Calculated properties

| formula | method | remark | apparent activation energy along the proposed path, relative to the reactant in the gas phase [eV] |
|---|---|---|---|
| SiI<sub>4</sub>* → SiI<sub>3</sub>* + I* on Mo(321) | r²SCAN+rVV10//rev-vdW-DF2 | the same calculation in rev-vdW-DF2 missed its lab check; it probably has a faster way to split; no saddle, as the path falls straight to the products; a reactant or product has no intact minimum; further bonds break past the saddle | -5.72 |